compound; case; method; remark; sole stable charge state within the Si0.75Ge0.25 band gap [e]
C on Si's site near the interface of HfO2/SiO2 on Si0.75Ge0.25(001) strained to Si; Si0.75Ge0.25 side, 3.1 Å from interface 1, i.e. the upper (001) face of Si0.75Ge0.25 meeting SiO2; HISS; "one site in one model; shallow levels aren't counted"; 0.00